Calculated properties

Formula  Case  Theory  Remark  Energy of the L valley above the CBM (undoped) [eV]  Dopant-induced change in the L-valley offset from the conduction band edge [eV]
SiGe (F-43m) with B replacing 1.56% of the Si atoms (3.7×10²⁰ cm⁻³)  neutral dopants arranged periodically in an ordered alloy, fixed undoped r2SCAN cell, without spin-orbit interaction  DFT (r2SCAN)  not checked against measurements  0.421  -0.015
GaAs (F-43m) with Bi on 1.56% of the As sites (3.4×10²⁰ cm⁻³)  periodic array of neutral dopants, at the undoped r2SCAN lattice, no spin-orbit coupling  TASK on r2SCAN geometries  not checked against measurements  0.338  -0.001